DFT results

Task: estimate the LAK ΔSCF on r²SCAN geometries result for the nearest metal to an H on metal at interstitial H (charge -1) in amorphous phase of InGaZnO4 (270 K/ps quench) (remark: not checked against measurements; a learned potential made the glass; without the cell's charged background, about 0.2 eV higher per unit of positive charge; some sites aren't minima in HSE06; some sites include a lasting rearrangement of the glass; most sites probably have a lower form).
Answer: core-level Zn 2p binding-energy shift (relative to its element's mean in the defect-free film, mean over 14 sites where that is Zn) 0.01 eV, core-level Zn 2p binding-energy shift (relative to its element's mean in the defect-free film, lowest of 14 sites where that is Zn) -0.77 eV, core-level Zn 2p binding-energy shift (relative to its element's mean in the defect-free film, highest of 14 sites where that is Zn) 0.57 eV, core-level Zn 2p binding-energy shift (relative to its element's mean in the defect-free film, mean over the 9 sites where it's bonded to 3 O and 1 H) -0.08 eV and core-level Zn 2p binding-energy shift (relative to its element's mean in the defect-free film, mean over the 4 sites where it's bonded to 4 O and 1 H) 0.14 eV